reaction Rh(MeCp)(chd)* + O* → Rh(cyclo[C(CH2)CHCHCHCH])(chd)* + OH* on Rh(100), chd: 1,3-cyclohexadiene / harmonic transition-state theory on r²SCAN+rVV10//rev-vdW-DF2 (remark: the same calculation in rev-vdW-DF2 missed its lab check on barriers; an adsorbed state has a lower form, perhaps behind a barrier) / lg(k<sub>f</sub>/s⁻¹) at 200 °C, site-normalised, unit coverages: 4.8 / lg(k<sub>f</sub>/s⁻¹) at 300 °C, site-normalised, unit coverages: 6.1 / lg(k<sub>f</sub>/s⁻¹) at 400 °C, site-normalised, unit coverages: 6.9
bimolecular surface step between Pt(acac)* and O* on Pt(111) that yields Pt* + CH<sub>3</sub>C(O)<sub>2</sub>CHC(CH<sub>3</sub>)O*, acac: acetylacetonate / harmonic transition-state theory on RPBE//rev-vdW-DF2 (remark: the path may rise further; the barrier may be too low, as DFT didn't follow the whole path; only an estimate, as no saddle converged) / lg(k<sub>f</sub>/s⁻¹) at 200 °C, site-normalised, unit coverages: -15.4 / lg(k<sub>f</sub>/s⁻¹) at 300 °C, site-normalised, unit coverages: -10.7 / lg(k<sub>f</sub>/s⁻¹) at 400 °C, site-normalised, unit coverages: -7.4 / log10(k<sub>rev</sub>/s⁻¹) at 300 °C, per site at unit coverages: 3.9